Ca6As2NS [P2_1/c, no. 14] | r²SCAN | zz component of the As electric-field-gradient tensor in its principal axis system: -4.07 ×10²¹ V/m² | As-site field-gradient asymmetry parameter: 0.35 | As quadrupolar coupling constant CQ (absolute value): 30.6 MHz | highest As NQR frequency: 15.6 MHz | zz component of the N electric-field-gradient tensor in its principal axis system: -1.45 ×10²¹ V/m² | N-site field-gradient asymmetry parameter: 0.79
Li2CuAs [P6_3/mmc, no. 194] | r²SCAN | zz component of the Li electric-field-gradient tensor in its principal axis system: 0.00 ×10²¹ V/m² | zz component of the Cu electric-field-gradient tensor in its principal axis system: 8.29 ×10²¹ V/m² | Cu-site field-gradient asymmetry parameter: 0.00 | Cu quadrupolar coupling constant CQ (absolute value): 44.1 MHz | highest Cu NQR frequency: 22.0 MHz | zz component of the As electric-field-gradient tensor in its principal axis system: -1.47 ×10²¹ V/m²
SrBi2TiO6 [R3, no. 146] | r²SCAN | zz component of the Sr electric-field-gradient tensor in its principal axis system: 7.83 ×10²¹ V/m² | Sr-site field-gradient asymmetry parameter: 0.00 | Sr quadrupolar coupling constant CQ (absolute value): 57.8 MHz | highest Sr NQR frequency: 9.63 MHz | zz component of the Ti electric-field-gradient tensor in its principal axis system: 2.97 ×10²¹ V/m² | Ti-site field-gradient asymmetry parameter: 0.00
C13H9ClN4OS [P-1, no. 2] | r2SCAN+rVV10 | zz component of the O electric-field-gradient tensor in its principal axis system: 13.7 ×10²¹ V/m² | O-site field-gradient asymmetry parameter: 0.23 | O quadrupolar coupling constant CQ (absolute value): 8.50 MHz | highest O NQR frequency: 2.52 MHz | zz component of the S electric-field-gradient tensor in its principal axis system: -23.9 ×10²¹ V/m² | S-site field-gradient asymmetry parameter: 0.77
LiSrNb2O6F [I-4m2] | r²SCAN | zz component of the F electric-field-gradient tensor in its principal axis system: 2.95 ×10²¹ V/m² | F-site field-gradient asymmetry parameter: 0.00
Cs3CuMn2Cl9 [C2/m] | r2SCAN+U+rVV10 | zz component of the Cu electric-field-gradient tensor in its principal axis system: -14.1 ×10²¹ V/m² | Cu-site field-gradient asymmetry parameter: 0.01 | Cu quadrupolar coupling constant CQ (absolute value): 74.8 MHz | highest Cu NQR frequency: 37.4 MHz | zz component of the Mn electric-field-gradient tensor in its principal axis system: -2.00 ×10²¹ V/m² | Mn-site field-gradient asymmetry parameter: 0.07
Zn3(HPO4)(SeO3)2·H2O [P-1, no. 2] | r²SCAN | zz component of the P electric-field-gradient tensor in its principal axis system: 2.03 ×10²¹ V/m² | P-site field-gradient asymmetry parameter: 0.58
orthorhombic CeFeO3 | r2SCAN+U | zz component of the Fe electric-field-gradient tensor in its principal axis system: -0.52 ×10²¹ V/m² | Fe-site field-gradient asymmetry parameter: 0.88
Ag2CuGeTe4 [I-4] | r2SCAN+rVV10 | zz component of the Cu electric-field-gradient tensor in its principal axis system: -0.76 ×10²¹ V/m² | Cu-site field-gradient asymmetry parameter: 0.00 | Cu quadrupolar coupling constant CQ (absolute value): 4.03 MHz | highest Cu NQR frequency: 2.01 MHz | zz component of the Ge electric-field-gradient tensor in its principal axis system: 0.20 ×10²¹ V/m² | Ge-site field-gradient asymmetry parameter: 0.00
CaIn2SnTe4 [P2/m] | r2SCAN+rVV10 | zz component of the Ca electric-field-gradient tensor in its principal axis system: -0.33 ×10²¹ V/m² | Ca-site field-gradient asymmetry parameter: 0.02 | Ca quadrupolar coupling constant CQ (absolute value): 0.329 MHz | highest Ca NQR frequency: 0.070 MHz | zz component of the Sn electric-field-gradient tensor in its principal axis system: -2.32 ×10²¹ V/m² | Sn-site field-gradient asymmetry parameter: 0.86
SrRh4Si4 [P4_2/nmc, no. 137] | r²SCAN | zz component of the Si electric-field-gradient tensor in its principal axis system: -2.95 ×10²¹ V/m² | Si-site field-gradient asymmetry parameter: 0.35
Zr8Rh [I4/mmm, no. 139] | r²SCAN | zz component of the Rh electric-field-gradient tensor in its principal axis system: 1.37 ×10²¹ V/m² | Rh-site field-gradient asymmetry parameter: 0.00